Computed values

Compound  Space group  Method  Result
ZrMoZn$_4$  F$\bar{4}$3m  r2SCAN  a 7.103 Å
half-Heusler ThRhSb  -  PBEsol  computed direct gap E$_g$,dir 1.187 eV